PBEsol on HSE06 geometries gives arsenic at the zinc position in zinc(II) oxide (charge +2, spin 1/2, about C3v symmetry, nucleus: Zn with 4 O at 1.93 to 2.09 Å, 3.33 Å from the atom with the most spin, mean of 6 alike) (remark: this charge is never the stable one) a ⁶⁷Zn quadrupolar coupling constant CQ of 23.8 MHz and a Voronoi atomic spin population ρ of 0.009 electrons.